According to DFT (r2SCAN), the (0001) surface of BaZn2V2O8 (P-3) (ending in O over Zn, from the bulk band edges) has an ionisation energy of 8.95 eV.

At the DFT (r2SCAN) level, the (100) surface plane of strontium zirconium titanium oxide Sr$_{4}$ZrTi$_{3}$O$_{12}$ (P4/mmm, tetragonal) (terminated by ZrTi$_{3}$O$_{8}$ over Sr$_{4}$O$_{4}$, from the bulk band edges) shows an ionisation energy of 6.47 eV.

At the DFT (r2SCAN) level, the (0001) surface plane of silver ruthenium oxide AgRuO$_{3}$ (R$\bar{3}$, rhombohedral) (terminated by Ag over 3 O, from the bulk band edges) shows an ionisation energy of 4.80 eV.

At the hybrid DFT (HSE06) level, the (10-11) surface of 14H-SiC (P3m1) (ending in Si (out of Si2C2) over SiC (out of Si3C3), C (out of SiC), Si (out of SiC), Si2C2 (out of Si3C3) and Si2C2, from the bulk band edges) shows an ionisation energy of 6.14 eV. When SiC (phase not stated) is measured, the ionisation energy is 6.5 eV (approximate value).

According to DFT (r2SCAN), ScInB$_{2}$O$_{6}$(10$\bar{1}$4) (R$\bar{3}$, rhombohedral) (terminated by 2 O over ScInB$_{2}$O$_{2}$, from the bulk band edges) has an ionisation energy of 7.56 eV.

At the hybrid DFT (HSE06) level, BaBiO$_{4}$B(001) (Pnma, orthorhombic) (terminated by Ba over 2 O, from the bulk band edges) shows an ionisation energy of 5.55 eV.

According to hybrid DFT (HSE06), the (100) surface plane of iridium antimonide IrSb$_{2}$ (P2$_{1}$/c, monoclinic) (terminated by Sb over Ir, from the bulk band edges) has an ionisation energy of 4.78 eV.

At the DFT (r2SCAN) level, the (110) surface plane of strontium scandium gallium oxide Sr$_{2}$ScGaO$_{5}$ (Ima2, orthorhombic) (terminated by a half-occupied layer of Sc over SrO, from the bulk band edges) shows an ionisation energy of 3.68 eV.